Calculated properties

When Ba3Sn2S (Cmmm) is calculated with r²SCAN, the magnetization M is 0.00 μ_B/atom.
When Sr2AgPI2 (P63/mmc) is calculated with r2SCAN+rVV10, the computed Kane parameter E_p for the transition across the lowest direct bandgap is 6.86 eV.
When tetragonal B2NbTi2 (P4/mbm, tetragonal) is calculated with r²SCAN, the formation energy from the elements is -0.60 eV per atom.
We ran G0W0 with spin-orbit coupling on rhombohedral BaCaTe2 (R-3m, rhombohedral) and found that its computed bandgap energy is 2.70 eV.
We ran a fit to the RPA's screening (on r2SCAN's bands) on chalcopyrite silver aluminium diselenide and found that its inverse screening length is 1.21 Å⁻¹.
We ran isotropic Eliashberg theory in r2SCAN on SrRh3B2 (P6/mmm) and found that its superconducting transition temperature from isotropic Eliashberg theory is 0.0 K.
We ran r²SCAN on rhombohedral Li7Si2 (R-3m, rhombohedral) and found that its D_calc is 1.35 g/cm3, its formation energy with respect to competing phases is 72 meV/atom, its cohesive energy per atom is 2.45 eV per atom and its total DOS at the Fermi energy is 0.19 per eV per atom. Experiment gives Li7Si2 (Pbam) a density of 1.292 g/cm³.
When tetragonal AgLuS2 (I4_1md, tetragonal) is calculated with HSE, the formation energy from the elements is -1.46 eV per atom.
We ran r²SCAN on hexagonal BO9Sm3W (P6_3, hexagonal) and found that its D_calc is 7.48 g/cm3 and its formation energy with respect to competing phases is -18 meV/atom.
When rhombohedral AlAsO3 (aluminium arsenite) (R-3, rhombohedral) is calculated with HSE, the computed bandgap energy is 5.11 eV.
We ran r2SCAN+rVV10 on hexagonal lithium tetrahydridoborate (P6_3mc, hexagonal) and found that its magnetization M is 0.00 μ_B/atom.
When C15 Al2Ca is calculated with r²SCAN, the room-temperature resistivity is 10.1 μΩ cm.